Calculated properties

When GeS2 (space group P63mc, hexagonal) (on the lattice of TiS2) is calculated with r²SCAN+D3(BJ), the theoretical smallest direct gap is 1.189 eV.

We ran HSE03 on ordered In0.5Ga0.5Se (space group R-3m, rhombohedral) and found that its theoretical band gap is 0.00 eV.

When Zn2SnTl2Te4 (space group C2/m, monoclinic) is calculated with DFT (PBEsol), the volume is 30.2 Å³ per atom.

We ran DFT (r2SCAN) on ordered TaGe0.5Si1.5 (space group Cm, monoclinic) and found that its electron-phonon coupling constant λ is 0.294 and its electrons' mean free path at 300 K is 13.44 nm.

When Ca2Au (space group Cmce) (-0.5% uniaxial strain along [100]) is calculated with hybrid DFT (HSE06) (remark: without LO-TO splitting), the top optical phonon is 174 cm⁻¹.

We ran SevenNet-l3i5 (machine-learned potential) on Mg3Ir2RuIn3 (space group P-62m) and found that its energy of formation is -0.19 eV per atom.

When ZnPt2In (space group Pmm2) (+1% biaxial strain in the (010) plane) is calculated with hybrid DFT (HSE06), the density of states within about 0.2 eV of the Fermi level is 0.228 states/eV per atom, the mean Fermi velocity is 12.45 10⁵ m/s, the energy relative to the unstrained cell is 2.473 meV/atom and the mean in-plane stress, positive in tension is 2.548 GPa.

When MnPt2 (space group Immm) is calculated with optB86b-vdW (remark: not the ground state; doubtful: it includes the strain energy of another functional's geometry), the energy of formation is -0.21 eV per atom.